Calculated properties

DD-PBE0 on HSE06 geometries run on rutile SnO2 [P42/mnm], N on O's site, charge +2, spin 1/2, about C1 symmetry, nucleus: Sn with 6 O at 2.04 to 2.09 Å, 4.31 Å from the atom with the most spin (remark: this charge is never the stable one; the isotropic part lacks core polarization) finished: Fermi contact term of the ¹¹⁹Sn hyperfine interaction = 20.6 MHz, anisotropic ¹¹⁹Sn hyperfine coupling constant b (A∥ = a + 2b) = 0.49 MHz